Task: estimate the PBEsol result for the bcc W Σ5 (310)[001] symmetrical tilt grain boundary containing B (1.26 solute atoms per nm²) (remark: the same calculation in r2SCAN missed its lab check).
Answer: solute segregation energy from its most stable site in bulk W to the most favourable segregation site (negative for exothermic segregation) -4.24 eV